Computed values

When rhombohedral ordered RuSi<sub>0.125</sub>Ge<sub>0.875</sub> (space group R3, rhombohedral) is calculated with DFT (r2SCAN), the excess enthalpy over a mechanical mixture of P213 RuSi and P213 RuGe is 5.753 meV per atom.